Q: What does optB88-vdW//rev-vdW-DF2 give for SiH2Cl/Ru(0001) (remark: the same calculation in rev-vdW-DF2 missed its lab check; some starts fell apart, so it may be short-lived)?
A: The reaction energy to form it from the gases SiH4, HCl and H2 is -3.14 eV.